Simulation summary

At the r²SCAN level, CuZrY$_4$ [No. 123] (on the lattice of Sc4ZrCu) shows a density of states within about 0.2 eV of the Fermi energy of 1.013 states/eV per atom, a free-carrier plasma energy averaged over all directions of 3.782 eV, a free-carrier plasma energy in the ab plane of 4.176 eV, an intraband plasma frequency ω$_p$ (E ∥ c) of 2.834 eV, a product of resistivity and electron mean free path, averaged over directions of 12.66 10⁻¹⁶ Ω m² and a ρλ figure of merit for basal-plane transport of 10.23 10⁻¹⁶ Ω m².
At the LDA level, NiCaSiGe$_2$ [No. 107] (on the lattice of CaPtSiGe2) shows a calculated band gap of 0.00 eV.